Simulation summary

formula & case & functional & ⁶⁹Ga quadrupole coupling constant [MHz] & atomic spin population (Voronoi partitioning) [electrons] \\
\hline
GaN (gallium(III) nitride) & magnesium-arsenic pair (Mg_Ga–As_N), charge 0, spin 1/2, about C3v symmetry, nucleus: Ga with 4 N at 1.91 to 1.96 Å, 3.7 Å from the atom with the most spin, mean of 6 alike & DD-PBE0 on HSE06 geometries & -11.6 & -0.001 \\
β-gallium(III) oxide & hydrogen-titanium pair (Hᵢ–Ti_Ga), charge +1, spin 1/2, on the Ga site with 6 O at a mean 2.00 Å, about C1 symmetry, nucleus: Ga with 6 O at 1.92 to 2.13 Å, 3.19 Å from the atom with the most spin & DD-PBE0 on HSE06 geometries & 19.6 & 0.003 \\